* TiCl<sub>4</sub> adsorbate on a clean bixbyite In<sub>2</sub>O<sub>3</sub>(111) slab, not dissociated, surface concentration 0.56E14 cm-2: r2SCAN+rVV10 (remark: partly dissociated, with a bond stretched by over 18%; at best metastable, as a reacted form is lower in r2SCAN+rVV10; a bond of the surface opens) shortest bond from adsorbate Cl to surface In 2.64 Å, shortest bond from adsorbate Ti to surface O 1.75 Å, largest change in Ti-Cl bond length on adsorption 0.580 Å
* AlCl3 adsorbed on bare In0.5Ga0.5As(110), coverage 0.69 per nm², intact: r2SCAN+rVV10 (remark: the alloy is an ordered stand-in) shortest bond from adsorbate Cl to surface In 2.74 Å, shortest bond from adsorbate Cl to surface Ga 2.59 Å, shortest bond from adsorbate Al to surface As 2.45 Å, largest change in Al-Cl bond length on adsorption 0.133 Å